DFT results

formula; symmetry; system; functional; result
In3BP3Sb; P3m1, No. 156; with the lattice vectors of Ga3BP3Sb; HSE06 hybrid DFT; lowest Γ-point phonon frequency excluding acoustic modes (imaginary reported as negative) -87.72 1/cm
YZr2N3; P-3m1, No. 164; -; r2SCAN meta-GGA; bulk resistivity × MFP, c direction 14.33 10⁻¹⁶ Ω m²